Simulation summary

B2 strontia, at p = 5 GPa
functional: PBEsol
remark: doubtful: two programs disagree under PBEsol
mh* (harmonic average over directions): 0.754 m₀

hexagonal zinc(II) selenide, -0.75% [1-100] uniaxial strain
functional: optB88-vdW
mh* (harmonic average over directions): 0.254 m₀
strain energy: 0.270 meV/atom
uniaxial normal stress (compression negative): -0.534 GPa
experiment: unstrained ZnSe (phase not stated): hole mass 0.6 m_e (300 K, zincblende and wurtzite not distinguished)

rhombohedral Cd5 Se7 Zn2 (R3m), +1% isotropic strain within the (0001) plane
functional: PBEsol
mh* (harmonic average over directions): 0.182 m₀
strain energy: 1.235 meV/atom
half-trace of the in-plane stress tensor (compression negative): 0.885 GPa

rhombohedral Cd3 S3 Te2 Zn2 (R3m)
functional: r2SCAN
remark: doubtful: the gap is so narrow that the bands may be inverted
mh* (harmonic average over directions): 0.293 m₀